DFT results

At the mBEEF level, a substitutional Sn impurity at the Pd site (Sn_Pd) in pyrite-type PdSe2 (1 in 8) shows a density of states within about 0.4 eV of the Fermi level of 0.556 states/eV per atom.
At the r2SCAN+SOC level, La8CuSn2 (space group P-1) shows a density of states within about 0.4 eV of the Fermi level of 1.055 states/eV per atom.
At the r²SCAN level, a substitutional Ga impurity at the Cu site (Ga_Cu) in AuCu2Zn (space group Pmmm) (1 in 16) shows a lattice constant a of 2.827 Å, a lattice constant b of 3.457 Å, a lattice constant c of 5.593 Å, a mean distance from the doped site to its 12 nearest neighbours of 2.720 Å and a change in volume per atom of 0.766 %.
According to HSE06+D3, a 2D sheet of InSiTe3 (space group P-31m) (1 layer) has an ionization potential of 5.68 eV.
At the r2SCAN+D3(BJ)-ATM level, the (010) surface of CaMg5Ag2 (space group Immm) (4.3 Å film) shows a density of states within about 0.2 eV of the Fermi level of 0.778 states/eV per atom.
At the r2SCAN+D3(BJ) level, a 2D sheet of Ga2Te5 (space group Cmc21) (2 layers) shows a cleavage energy of 0.31 J/m2.
According to GGA-PBEsol, a slab cut parallel to the (110) plane of Zr5In3 (about 8 Å thick ({101} on the underlying tetragonal axes), with Al for the outermost In) has a work function of 4.12 eV.
At the rVV10 level, NaSnBr3 (space group Cmc21) shows an electron effective mass of 0.57 m_e.